We ran r2SCAN+rVV10 on the added Y atom (originally bonded to 6 F) carrying 3 CH3 (the surface has 3 F fewer) on YF<sub>3</sub>(010) with a single extra YF<sub>3</sub> formula unit (1.66 nm² supercell) and found that its Bader net atomic charge (NAC) of Y is 2.14 e, its total ligand charge from Bader analysis is -1.96 e, its outward displacement Δz of the yttrium atom is -0.02 Å, its minimum bond length of the Y atom to the surface is 2.27 Å and its number of bonds anchoring the yttrium atom to the surface that remain is 3.